Li3PuTi2S6 (space group C2/m) by DFT-r2SCAN => average QTAIM atomic volume of Li 3.7 Å3, average QTAIM atomic volume of Pu 19.1 Å3, average QTAIM atomic volume of Ti 9.9 Å3, average QTAIM atomic volume of S 27.6 Å3
orthorhombic V6MoRu5 (space group Cmmm) by DFT-r2SCAN => average QTAIM atomic volume of V 9.5 Å3, average QTAIM atomic volume of Mo 16.3 Å3, average QTAIM atomic volume of Ru 17.8 Å3
orthorhombic Ca2PdO3 (space group Immm) by DFT-r2SCAN => average QTAIM atomic volume of Ca 11.7 Å3, average QTAIM atomic volume of Pd 15.3 Å3, average QTAIM atomic volume of O 13.3 Å3
EuHP4O12 (space group P-1) by DFT-r2SCAN => average QTAIM atomic volume of Eu 15.2 Å3, average QTAIM atomic volume of H 1.4 Å3, average QTAIM atomic volume of P 2.8 Å3, average QTAIM atomic volume of O 16.5 Å3
orthorhombic Zr2S (space group Pnnm) by DFT-r2SCAN => average QTAIM atomic volume of Zr 17.8 Å3, average QTAIM atomic volume of S 20.3 Å3
monoclinic TlHg5Cl11 (space group C2/m) by r2SCAN+rVV10 => average QTAIM atomic volume of Tl 31.3 Å3, average QTAIM atomic volume of Hg 21.8 Å3, average QTAIM atomic volume of Cl 28.3 Å3
orthorhombic La4AsP2O (space group Cmcm) by r2SCAN+rVV10 => average QTAIM atomic volume of La 23.2 Å3, average QTAIM atomic volume of As 40.7 Å3, average QTAIM atomic volume of P 32.2 Å3, average QTAIM atomic volume of O 14.3 Å3
monoclinic Mg3Ta2O8 (space group C2/c) by DFT-r2SCAN => average QTAIM atomic volume of Mg 5.2 Å3, average QTAIM atomic volume of Ta 9.1 Å3, average QTAIM atomic volume of O 15.8 Å3
Ni5Pt6Zn (space group Immm) by DFT-r2SCAN => average QTAIM atomic volume of Ni 9.9 Å3, average QTAIM atomic volume of Pt 16.7 Å3, average QTAIM atomic volume of Zn 9.8 Å3
cubic CrMnPtZn (space group F-43m) by DFT-r2SCAN => average QTAIM atomic volume of Cr 11.9 Å3, average QTAIM atomic volume of Mn 11.4 Å3, average QTAIM atomic volume of Pt 21.6 Å3, average QTAIM atomic volume of Zn 12.0 Å3
RhPt5Cu2 (space group Pbam) by DFT-r2SCAN => average QTAIM atomic volume of Rh 13.9 Å3, average QTAIM atomic volume of Pt 16.0 Å3, average QTAIM atomic volume of Cu 9.9 Å3
η-carbide-type Ti3Zn3O by DFT-r2SCAN => average QTAIM atomic volume of Ti 11.5 Å3, average QTAIM atomic volume of Zn 16.0 Å3, average QTAIM atomic volume of O 10.1 Å3
monoclinic ScAlO3 (space group P2_1/m) by DFT-r2SCAN => average QTAIM atomic volume of Sc 8.7 Å3, average QTAIM atomic volume of Al 3.4 Å3, average QTAIM atomic volume of O 15.7 Å3
orthorhombic Na3RhH6 (space group Pnma) by DFT-r2SCAN => average QTAIM atomic volume of Na 9.7 Å3, average QTAIM atomic volume of Rh 18.7 Å3, average QTAIM atomic volume of H 11.1 Å3
monoclinic C4H2Cl2N4O2 (space group C2/c) by r2SCAN+rVV10 => average QTAIM atomic volume of C 6.8 Å3, average QTAIM atomic volume of H 2.7 Å3, average QTAIM atomic volume of O 15.8 Å3, average QTAIM atomic volume of N 13.8 Å3, average QTAIM atomic volume of Cl 28.1 Å3
β-PrZnPO by DFT-r2SCAN => average QTAIM atomic volume of Pr 18.4 Å3, average QTAIM atomic volume of Zn 13.6 Å3, average QTAIM atomic volume of P 25.4 Å3, average QTAIM atomic volume of O 15.1 Å3
Rb2GaAs2 (space group P21/c) by r2SCAN+rVV10 => average QTAIM atomic volume of Rb 30.4 Å3, average QTAIM atomic volume of Ga 22.4 Å3, average QTAIM atomic volume of As 41.5 Å3
Sc5MgCo4 (space group P4/mmm) by DFT-r2SCAN => average QTAIM atomic volume of Sc 11.9 Å3, average QTAIM atomic volume of Mg 22.5 Å3, average QTAIM atomic volume of Co 22.6 Å3
tetragonal MgHf2Pt9 (space group P4/mmm) by DFT-r2SCAN => average QTAIM atomic volume of Mg 5.0 Å3, average QTAIM atomic volume of Hf 11.2 Å3, average QTAIM atomic volume of Pt 18.0 Å3
RuTe2 (space group Pa-3) by DFT-r2SCAN => average QTAIM atomic volume of Ru 17.7 Å3, average QTAIM atomic volume of Te 24.5 Å3
orthorhombic Ti5Te (space group Cmmm) by DFT-r2SCAN => average QTAIM atomic volume of Ti 15.4 Å3, average QTAIM atomic volume of Te 29.3 Å3
Ti2CoAs (space group P21/m) by DFT-r2SCAN => average QTAIM atomic volume of Ti 10.4 Å3, average QTAIM atomic volume of Co 17.1 Å3, average QTAIM atomic volume of As 21.2 Å3
trigonal TbYCF2 (space group P3m1) by DFT-r2SCAN => average QTAIM atomic volume of Tb 14.9 Å3, average QTAIM atomic volume of Y 13.5 Å3, average QTAIM atomic volume of C 19.9 Å3, average QTAIM atomic volume of F 12.8 Å3
Ca5Pd6Ag (space group Immm) by DFT-r2SCAN => average QTAIM atomic volume of Ca 13.0 Å3, average QTAIM atomic volume of Pd 26.3 Å3, average QTAIM atomic volume of Ag 20.1 Å3